Computed values

| Formula | Space group | System | Functional | Remark | Result |
|---|---|---|---|---|---|
| hexagonal Fe6GaSi | P-6m2, No. 187 | - | MS2 | - | D(E) averaged from about 0.2 eV below to about 0.2 eV above EF 0.515 states/eV per atom; spin polarization ratio near the Fermi energy -5.53 %; largest on-site spin moment 2.200 μ_B |
| rhombohedral KPrS2 | R-3m, No. 166 | - | TM | doubtful: the cells may be in different spin or electronic states, so their differences needn't come from the stated change | D(E) averaged from about 0.2 eV below to about 0.2 eV above EF 1.087 states/eV per atom; mean Fermi velocity ⟨vF⟩ 0.718 10⁵ m/s |
| trigonal CuNiAl | P3m1, No. 156 | - | LDA | - | D(E) averaged from about 0.2 eV below to about 0.2 eV above EF 0.659 states/eV per atom |
| tetragonal Ag5CuO2Te | P4/mmm, No. 123 | fixed Na5CuO2Te cell | MN15-L | - | D(E) averaged from about 0.2 eV below to about 0.2 eV above EF 0.197 states/eV per atom |
| tetragonal Fe5GaSn2 | I4/mmm, No. 139 | - | GGA-PBEsol | - | D(E) averaged from about 0.2 eV below to about 0.2 eV above EF 1.240 states/eV per atom; spin polarization ratio near the Fermi energy -54.84 %; largest on-site spin moment 2.539 μ_B; orbital moment m_orb of the most strongly magnetic element 0.043 μ_B; shear modulus (VRH average) 55.60 GPa; aggregate Young's modulus Y (VRH) 149.0 GPa |
| monoclinic ordered Ba0.5Sr0.5Si2 | P2/m, No. 10 | - | WC | - | D(E) averaged from about 0.2 eV below to about 0.2 eV above EF 0.241 states/eV per atom |
| hexagonal ordered Sn0.5Si0.5N | P-6m2, No. 187 | - | LDA | - | D(E) averaged from about 0.2 eV below to about 0.2 eV above EF 0.518 states/eV per atom; mean Fermi velocity ⟨vF⟩ 4.326 10⁵ m/s |
| BAl4N2P3 | I-4m2 | - | GGA-PBEsol | - | D(E) averaged from about 0.2 eV below to about 0.2 eV above EF 0.134 states/eV per atom |